Computed values

| Compound | Space group | Method | Result |
|---|---|---|---|
| tetragonal lithium mercury gallium sulfide LiHg2GaS4 | I-42m, no. 121 | DFT (r2SCAN) | conduction-band density-of-states effective mass 0.18 mₑ; conduction-band effective DOS at 300 K 1.9e+18 per cm³; spacing of the two lowest CBs 2.68 eV; hole effective mass 0.88 mₑ; hole DOS effective mass 1.5 mₑ; valence band effective density of states Nv at 300 K 4.4e+19 per cm³ |
| Cs2PuO2Br4 | P21/c | r²SCAN+rVV10 | conduction-band density-of-states effective mass 16 mₑ; conduction-band effective DOS at 300 K 1.5e+21 per cm³; ΔE to next CB (same spin) 0.00 eV; absolute energy difference between the majority- and minority-spin conduction band edges 0.35 eV; hole effective mass 9.2 mₑ; hole DOS effective mass 5.6 mₑ |
| triclinic C14H6N2O4 | P-1, no. 2 | r²SCAN+rVV10 | conduction-band density-of-states effective mass 2.4 mₑ; conduction-band effective DOS at 300 K 9.2e+19 per cm³; spacing of the two lowest CBs 0.37 eV; hole effective mass 2.2 mₑ; hole DOS effective mass 2.7 mₑ; valence band effective density of states Nv at 300 K 1.1e+20 per cm³ |
| orthorhombic Ga3AsTe3 | Pmn21, no. 31 | r²SCAN+rVV10 | conduction-band density-of-states effective mass 0.42 mₑ; conduction-band effective DOS at 300 K 6.9e+18 per cm³; spacing of the two lowest CBs 0.00 eV; hole effective mass 0.52 mₑ; hole DOS effective mass 1.2 mₑ; valence band effective density of states Nv at 300 K 3.1e+19 per cm³ |
| monoclinic AuPtTeO6 | C2/c, no. 15 | DFT (r2SCAN) | conduction-band density-of-states effective mass 3.1 mₑ; conduction-band effective DOS at 300 K 1.4e+20 per cm³; ΔE to next CB (same spin) 0.01 eV; hole effective mass 2.7 mₑ; hole DOS effective mass 6.1 mₑ; valence band effective density of states Nv at 300 K 3.7e+20 per cm³ |
| trigonal radium manganese tin oxide Ra3MnSn2O9 | P-3m1, no. 164 | r²SCAN+U | conduction-band density-of-states effective mass 0.60 mₑ; conduction-band effective DOS at 300 K 1.2e+19 per cm³; ΔE to next CB (same spin) 0.54 eV; hole effective mass 3.0 mₑ; hole DOS effective mass 10 mₑ; valence band effective density of states Nv at 300 K 8e+20 per cm³ |
| tetragonal lithium silver niobium selenide LiAg2NbSe4 | P-42m, no. 111 | r²SCAN+rVV10 | conduction-band density-of-states effective mass 2.1 mₑ; conduction-band effective DOS at 300 K 7.5e+19 per cm³; spacing of the two lowest CBs 0.40 eV; hole effective mass 0.74 mₑ; hole DOS effective mass 1.2 mₑ; valence band effective density of states Nv at 300 K 3.2e+19 per cm³ |
| tetragonal calcium magnesium vanadium oxide CaMg6VO8 | P4/mmm, no. 123 | r²SCAN+U | conduction-band density-of-states effective mass 0.37 mₑ; conduction-band effective DOS at 300 K 5.6e+18 per cm³; ΔE to next CB (same spin) 1.08 eV; hole effective mass 2.9 mₑ; hole DOS effective mass 4.4 mₑ; valence band effective density of states Nv at 300 K 2.3e+20 per cm³ |
| trigonal chromium protactinium zirconium oxide CrPaZrO6 | P-31c, no. 163 | r²SCAN+U | conduction-band density-of-states effective mass 2.6 mₑ; conduction-band effective DOS at 300 K 1.1e+20 per cm³; ΔE to next CB (same spin) 0.19 eV; absolute energy difference between the majority- and minority-spin conduction band edges 0.58 eV; hole effective mass 3.6 mₑ; hole DOS effective mass 4.3 mₑ |
| trigonal potassium barium uranium chloride KBaUCl6 | P-31c, no. 163 | r²SCAN+U | conduction-band density-of-states effective mass 6.8 mₑ; conduction-band effective DOS at 300 K 4.4e+20 per cm³; ΔE to next CB (same spin) 0.00 eV; absolute energy difference between the majority- and minority-spin conduction band edges 0.31 eV; hole DOS effective mass 36 mₑ; valence band effective density of states Nv at 300 K 5.5e+21 per cm³ |
| orthorhombic InCsSiO4 | Imm2, no. 44 | DFT (r2SCAN) | conduction-band density-of-states effective mass 0.49 mₑ; conduction-band effective DOS at 300 K 8.7e+18 per cm³; spacing of the two lowest CBs 2.25 eV; hole effective mass 4.3 mₑ; hole DOS effective mass 5.0 mₑ; valence band effective density of states Nv at 300 K 2.8e+20 per cm³ |
| KPbMgCl6 | P-31c | r²SCAN+rVV10 | conduction-band density-of-states effective mass 11 mₑ; conduction-band effective DOS at 300 K 8.6e+20 per cm³; ΔE to next CB (same spin) 0.00 eV; hole effective mass 22 mₑ; hole DOS effective mass 14 mₑ; valence band effective density of states Nv at 300 K 1.3e+21 per cm³ |
| Eu3SnI8 | R-3m | r²SCAN+rVV10 | conduction-band density-of-states effective mass 0.56 mₑ; conduction-band effective DOS at 300 K 1.1e+19 per cm³; ΔE to next CB (same spin) 0.75 eV; absolute energy difference between the majority- and minority-spin conduction band edges 0.00 eV; hole effective mass 18 mₑ; hole DOS effective mass 9.1 mₑ |
| Mg4FeO5 | P-1 | r²SCAN+U | conduction-band density-of-states effective mass 7.7 mₑ; conduction-band effective DOS at 300 K 5.3e+20 per cm³; ΔE to next CB (same spin) 0.10 eV; hole effective mass 5.3 mₑ; hole DOS effective mass 8.5 mₑ; valence band effective density of states Nv at 300 K 6.2e+20 per cm³ |
| tetragonal thallium lanthanum chromium oxide TlLaCr2O8 | P4/nnc, no. 126 | DFT (r2SCAN) | conduction-band density-of-states effective mass 3.7 mₑ; conduction-band effective DOS at 300 K 1.8e+20 per cm³; spacing of the two lowest CBs 0.00 eV; hole effective mass 3.7 mₑ; hole DOS effective mass 8.6 mₑ; valence band effective density of states Nv at 300 K 6.3e+20 per cm³ |
| tetragonal thallium gallium bromide Tl4GaBr5 | I4/mmm, no. 139 | r²SCAN+rVV10 | conduction-band density-of-states effective mass 0.92 mₑ; conduction-band effective DOS at 300 K 2.2e+19 per cm³; spacing of the two lowest CBs 0.05 eV; hole effective mass 0.61 mₑ; hole DOS effective mass 1.3 mₑ; valence band effective density of states Nv at 300 K 3.9e+19 per cm³ |
| tetragonal sodium manganese gallium sulfide Na2MnGaS4 | I-4, no. 82 | DFT (r2SCAN) | conduction-band density-of-states effective mass 13 mₑ; conduction-band effective DOS at 300 K 1.2e+21 per cm³; ΔE to next CB (same spin) 1.12 eV; hole effective mass 2.0 mₑ; hole DOS effective mass 2.3 mₑ; valence band effective density of states Nv at 300 K 8.6e+19 per cm³ |
| orthorhombic strontium cadmium bismuth antimonide Sr2CdBiSb | Cmc21, no. 36 | r²SCAN+rVV10 | conduction-band density-of-states effective mass 0.093 mₑ; conduction-band effective DOS at 300 K 7.1e+17 per cm³; spacing of the two lowest CBs 0.52 eV; hole effective mass 0.36 mₑ; hole DOS effective mass 0.44 mₑ; valence band effective density of states Nv at 300 K 7.3e+18 per cm³ |
| monoclinic C14H17ClO3S | P21, no. 4 | r²SCAN+rVV10 | conduction-band density-of-states effective mass 9.8 mₑ; conduction-band effective DOS at 300 K 7.7e+20 per cm³; spacing of the two lowest CBs 0.00 eV; hole effective mass 11 mₑ; hole DOS effective mass 8.3 mₑ; valence band effective density of states Nv at 300 K 6e+20 per cm³ |
| RbAg2AuS2 | C2/m | r²SCAN+rVV10 | conduction-band density-of-states effective mass 0.71 mₑ; conduction-band effective DOS at 300 K 1.5e+19 per cm³; spacing of the two lowest CBs 0.62 eV; hole effective mass 0.55 mₑ; hole DOS effective mass 0.61 mₑ; valence band effective density of states Nv at 300 K 1.2e+19 per cm³ |
| orthorhombic strontium gallium antimonide Sr3GaSb3 | Cmce, no. 64 | r²SCAN+rVV10 | conduction-band density-of-states effective mass 0.41 mₑ; conduction-band effective DOS at 300 K 6.6e+18 per cm³; spacing of the two lowest CBs 0.27 eV; hole effective mass 0.48 mₑ; hole DOS effective mass 0.58 mₑ; valence band effective density of states Nv at 300 K 1.1e+19 per cm³ |
| monoclinic cesium cerium bismuth sulfide Cs3CeBi2S6 | C2/m, no. 12 | r²SCAN+rVV10 | conduction-band density-of-states effective mass 0.96 mₑ; conduction-band effective DOS at 300 K 2.4e+19 per cm³; ΔE to next CB (same spin) 0.21 eV; absolute energy difference between the majority- and minority-spin conduction band edges 0.01 eV; hole DOS effective mass 20 mₑ; valence band effective density of states Nv at 300 K 2.3e+21 per cm³ |
| trigonal Ca2O3H2 | P-3m1, no. 164 | r²SCAN+rVV10 | conduction-band density-of-states effective mass 0.54 mₑ; conduction-band effective DOS at 300 K 9.9e+18 per cm³; spacing of the two lowest CBs 2.40 eV; hole effective mass 3.0 mₑ; hole DOS effective mass 5.5 mₑ; valence band effective density of states Nv at 300 K 3.3e+20 per cm³ |
| Mg14CoAlO16 | P4/mmm | r²SCAN+U | conduction-band density-of-states effective mass 0.36 mₑ; conduction-band effective DOS at 300 K 5.5e+18 per cm³; ΔE to next CB (same spin) 2.60 eV; hole effective mass 7.3 mₑ; hole DOS effective mass 14 mₑ; valence band effective density of states Nv at 300 K 1.4e+21 per cm³ |